| crystal | space group | case | method | remark | result |
|---|---|---|---|---|---|
| K3RbMg4Bi4 | I4mm | - | PBEsol0 | - | v_t (polycrystal) 1.734 km s⁻¹; Debye temperature from elastic constants 178.0 K |
| Mg5CdTe3Se3 | Pmm2 | - | PET-OMat-S (machine-learned potential) | - | cell volume per atom 24.2 Å^3/atom |
| Zr3S5Te | P3m1 | - | LDA | - | DOS within ~0.2 eV of E_F 0.219 states/eV per atom |
| KRbAg2O4 | Amm2 | under an applied pressure of 2.5 GPa | PBEsol | - | cell volume per atom 17.8 Å^3/atom |
| MgZrN2 | R-3m | - | sX-LDA | - | calculated smallest valence-to-conduction band gap at the same k-point 2.901 eV |
| KSnSe2S | P-1 | - | rev-vdW-DF2 | doubtful: it includes the strain energy of another functional's geometry | formation enthalpy -0.67 eV per atom |
| Heusler Rh2CuSn | - | - | TM | - | DOS within ~0.2 eV of E_F 0.403 states/eV per atom; average v_F 5.149 10⁵ m/s |
| Mg4ZnSe2Te3 | R3m | - | PBEsol | - | electron effective mass m* 0.17 m_e |
| Al2NP | Pmm2 | - | HSE06 | - | calculated band gap 0.00 eV |
| Li5NI2 | Immm | - | PET-OMAD-S (machine-learned potential) | - | G_H 13.69 GPa; Young's modulus (Voigt–Reuss–Hill average) 34.63 GPa; VRH Poisson's ratio 0.265; longitudinal wave velocity of the polycrystalline aggregate 3.665 km s⁻¹; v_t (polycrystal) 2.073 km s⁻¹; Debye temperature from elastic constants 254.1 K |
| Ta3Mo | Immm | keeping the Zr3Mo lattice | PBEsol | without LO-TO splitting | highest phonon wavenumber at q = 0 (without LO–TO splitting) 156 cm⁻¹ |
| Co9NiIr2 | P-62m | - | r2SCAN | - | cell volume per atom 11.4 Å^3/atom |